We ran HSE06 on r2SCAN geometries on a Ga atom (bonded to 5 O; 3.80 Å from the defect) at an O vacancy holding two H (charge 0; as two H on metals; the missing O was bonded to 1 In, 1 Ga and 2 Zn; nearest metals Ga at 1.9 Å, Zn at 2.2 Å, In at 2.4 Å, Zn at 2.5 Å and Ga at 3.5 Å) in a-InGaZnO4 (cooling rate 3 K/ps) (remark: such values missed their lab check; a learned potential made the glass) and found that its quadrupole coupling C_Q of ⁷¹Ga is -18.1 MHz.
We ran LAK on r2SCAN geometries on a Ga atom (bonded to 4 O; to 5 O without the defect; 2.84 Å from the defect) at an O vacancy (charge +2; the missing O was bonded to 3 Ga; nearest metals Ga at 2.3 Å, Ga at 2.3 Å, Ga at 2.6 Å, Ga at 2.8 Å and Ga at 3.5 Å) in amorphous Ga-Zn oxide (Ga:Zn = 5:1) (remark: such values missed their lab check; a learned potential made the glass) and found that its quadrupole coupling C_Q of ⁷¹Ga is 18.3 MHz.